First-principles data

## perovskite-phase KNbO3, film orientation (001), biaxial strain +1%, space group Amm2 (No. 38), pseudocubic frame with a ≤ b
DFT-LDA results
remark: not checked against measurements
mean polar displacement Δ_Nb along a: 0.116 Å
mean Nb polar displacement along the b axis: 0.116 Å
mean Nb polar displacement along the c axis: 0.000 Å

## perovskite-phase NaNbO3, stress-free, space group Cc, pseudocubic axes a ≤ b ≤ c
r2SCAN+rVV10 results
remark: not checked against measurements; functionals give different space groups
mean polar displacement Δ_Nb along a: 0.123 Å
mean Nb polar displacement along the b axis: 0.127 Å
mean Nb polar displacement along the c axis: 0.127 Å